DFT results

| Formula | Symmetry | System | Functional | Remark | Result |
|---|---|---|---|---|---|
| BeCdSSe | #156 | neutral vacancy on the Be sublattice, simulation box of 36 atoms | PBEsol | - | theoretical largest Eg near the Fermi energy 1.299 eV; theoretical E_LUMO − E_HOMO 0.000 eV |
| Y₄CSn₂ | #139 | - | SevenNet-l3i5 (machine-learned potential) | - | E_form -0.69 eV/atom |
| NiPd₂Sn₄ | #1 | - | optB88-vdW | - | theoretical E_gap 0.00 eV |
| In₂Ga₄PSb₅ | #156 | - | r2SCAN | - | a-axis lattice constant 4.346 Å; unit-cell edge length c 21.61 Å |
| monteponite (CdO) | - | neutral Li interstitial, supercell of 32 atoms, under oxygen-rich conditions | MACE-MPA-0 (machine-learned potential) | - | defect formation enthalpy ΔHf -0.26 eV |
| Ag₄Al₃(1 0 0) surface | #12 | d_slab = 11.0 Å | HSE12s | doubtful: it includes the strain energy of another functional's geometry | surface energy 0.99 J m-2 |
| MnGa2O4 | I-4 | Sn substituting for Ga (site 2 of 2), 1 in 10 | PBEsol | doubtful: the moment doesn't fit the electron count, so bands are partly filled on this k-mesh | theoretical largest Eg near the Fermi energy 0.407 eV; theoretical E_LUMO − E_HOMO 0.000 eV |
| Cr₂RhN | #187 | - | r2SCAN | - | a-axis lattice constant 2.664 Å; unit-cell edge length c 6.726 Å |
| MgHg₂Zn₅S₈ | #156 | substitutional Sb impurity at the Zn site (site 4 of 5), substituted fraction x = 1/15 | r²SCAN+rVV10 | - | energy of substitution 3.36 eV |
| vysotskite (PdS) | P42/m | Na substituting for Pd (site 1 of 3), 6.25% Na | SCAN0 | - | net spin magnetization integrated over the cell 0.968 μB; maximum local spin moment 0.121 μB |
| PdNi₃(10-10) surface | #166 | d_slab = 4.4 Å | PBEsol | - | mean distance to the closest neighbouring atom 2.383 Å; slab thickness between the outermost nuclei 3.317 Å; minimum distance between any two atoms 2.320 Å |
| AgZn₂Ga | #160 | substitutional In impurity at the Zn site (site 1 of 2), 5.56% In doping | r2SCAN | - | N(E) within ~0.4 eV of EF 0.266 states/eV per atom |
| IrRh2S8 | P-1 | - | r2SCAN | - | mean separation ⟨d⟩ between rhodium and its 6 closest neighbors 2.393 Å |
| FeNb₂S₆ | - | isolated sheet | PBEsol | - | work function 5.64 eV |
| MnFeIr₂Co₂Ga₂ | #115 | substitutional Cu impurity at the Mn site, substituted fraction x = 1/4 | r2SCAN | - | N(E) within ~0.4 eV of EF 0.398 states/eV per atom; spin polarization near EF -7.01 %; maximum local spin moment 3.556 μB |
| ScAuIn | P-6m2 | - | PBEsol | - | N(E) within ~0.2 eV of EF 0.743 states/eV per atom; Fermi-surface average of vF 4.453 10⁵ m/s; GH 40.15 GPa; Hill Young's modulus EH 106.1 GPa; single-crystal elastic constant C11 187.4 GPa; single-crystal elastic constant C12 109.9 GPa |
| SmScO₃(1 0 0) surface | #62 | d_slab = 8.6 Å | PBEsol | - | work function 4.89 eV |
| LaPdGe₂Si | #107 | - | r²SCAN+D3(BJ)-ATM | - | volume per atom 19.3 Å^3/atom |
| Ni3Zn2O8 | C2/m | - | M06-HF | - | theoretical largest Eg near the Fermi energy 9.287 eV; theoretical E_LUMO − E_HOMO 9.287 eV |
| tetragonal Ba₂CaReO₆(1 0 0) surface | - | d_slab = 8.8 Å | r2SCAN | - | work function 2.77 eV |
| Pt3Pd2Zn4 | P-3m1 | (11-20) surface, 4.3 Å film | r2SCAN | - | surface energy 1.47 J m-2 |
| Sc₅SiTe₄(1 0 0) surface | #87 | d_slab = 9.1 Å | PET-OMat-S (machine-learned potential) | - | surface energy 0.73 J m-2 |
| TiSnPtSe6 | P312 | sheet, 1 layer | r²SCAN+rVV10 | - | mean distance to the closest neighbouring atom 2.546 Å; thickness between the outermost atoms 2.983 Å; a-axis lattice constant 6.378 Å |
| Ba6PtAu2Zn | R3 | neutral Ba vacancy (site 1 of 2), 30-atom cell | PBEsol | - | N(E) within ~0.4 eV of EF 0.767 states/eV per atom |
| Pd₂NiZn | #225 | substitutional Au impurity at the Pd site, substituted fraction x = 1/16 | WC | - | N(E) within ~0.4 eV of EF 1.259 states/eV per atom; spin polarization near EF -48.06 %; net spin magnetization integrated over the cell 4.182 μB; maximum local spin moment 0.502 μB |
| Zr₄C₃P | #166 | - | r2SCAN | - | N(E) within ~0.4 eV of EF 0.162 states/eV per atom |
| Mg₃BN₃ | #123 | substitutional Sc impurity at the Mg site (4-fold site), substituted fraction x = 1/24 | LDA | doubtful: it includes the strain energy of another functional's geometry | energy of substitution -1.69 eV |
| Pt6ZnSb | P4/mmm | neutral C interstitial, 32-atom cell | r²SCAN+SOC | - | N(E) within ~0.4 eV of EF 0.368 states/eV per atom |
| MnFe₇(0 1 0) surface | #65 | d_slab = 5.9 Å | r2SCAN | doubtful: the cell isn't fully relaxed | surface energy 2.35 J m-2 |
| MoSTe | #62 | - | r²SCAN+D3(BJ) | - | theoretical largest Eg near the Fermi energy 0.911 eV; theoretical E_LUMO − E_HOMO 0.911 eV |
| TaNbW₂Se₈ | #156 | - | PBEsol | - | N(E) within ~0.4 eV of EF 0.382 states/eV per atom |
| MoRu₄Al₃(1 0 0) surface | #139 | d_slab = 6.4 Å | HISS | - | theoretical E_gap 0.00 eV |